DFT results

vdW-DF-cx predicts that tetragonal TiVGe (space group P4/nmm) (remark: doubtful: it includes the strain energy of another functional's geometry) has a formation energy per atom of -0.61 eV atom⁻¹.